Computed values

compound; system; functional; remark; core-level In 3d binding-energy shift (relative to its element's mean in the defect-free film) [eV]
underdense amorphous InGaZnO4 of density 5.53 g/cm³; "In atom (with a share of the trapped electrons; neighbours O at 2.11, 2.14, 2.21, 2.24 and 2.34 Å; nearest metal In at 3.03 Å; 4.46 Å from the defect) at interstitial H (charge -1; as a hydroxyl; nearest metals Ga at 2.4 Å, In at 2.8 Å, In at 2.8 Å, Ga at 2.9 Å and Zn at 2.9 Å)"; r²SCAN ΔSCF; "not checked against measurements; a learned potential made the glass; it may ionize in a larger cell; metals trap two of the electrons, and in HSE06 such forms are almost never as stable as charge +1; includes a lasting rearrangement of the glass; without the cell's charged background, about 0.2 eV higher per unit of positive charge"; -0.18